Calculated properties

[DFT-r2SCAN] Σ3 (111)[1-10] symmetric tilt CSL boundary in CsCl-type NiAl with Al substituted by Co, substitutional at an Al site 1.8 Å from the GB plane, one solute per 0.57 nm² (remark: not checked against measurements): segregation energy relative to a substitutional site in bulk NiAl (negative = favorable segregation) = -0.03 eV